Simulation summary

With r²SCAN, we obtain for the (001) surface of Mn2Rh (I4/mmm) a surface energy of 1.56 J/m². With r²SCAN, we obtain for Ni₂Co₁₃ (No. 2) a bulk modulus of 205 GPa. With r²SCAN, we obtain for Ca2NdRuO6 (Pc) a density of 5.38 g/cm³ and an energy above competing phases of -17 meV/atom. With r²SCAN, we obtain for Ga₄NiTb₂Ge₂ (No. 139) an energy of formation of -0.63 eV per atom. With r²SCAN, we obtain for V6Mo5Al (Immm) a bulk modulus of 221 GPa. With r²SCAN+rVV10, we obtain for SnIn₂ZnP₄ (No. 121) a density of 4.67 g/cm³, an energy above competing phases of 8 meV/atom and a cohesive energy of 3.38 eV/atom. With r²SCAN, we obtain for the (01-12) surface of Mn4Co3 (R-3) a surface energy of 2.58 J/m². With GGA-PBEsol, we obtain for CdSr₂As₂ (No. 36) a shear modulus of 26 GPa and a Young's modulus of 65 GPa. Calculations on Ru₁₉Zr₅P₁₂ (No. 189) with GGA-PBEsol yield a shear modulus of 99 GPa and a Young's modulus of 264 GPa. Calculations on YAG (yttrium aluminum garnet) (No. 230) with G0W0@r²SCAN yield a theoretical excess of the least direct gap over the band gap by G0W0, before the exciton of 0.00 eV. Calculations on V₂Al₂O₇ (No. 15) with r²SCAN+U (remark: the magnetic order is undecided) yield a largest atomic moment of 0.77 μB, a magnetisation of 0.19 T and a lead of parallel spins over the best other order of 0.0 meV per magnetic atom. Calculations on Zn₂HgTe₃ (No. 9) with r²SCAN+rVV10 yield a net moment of 0.00 μB per atom.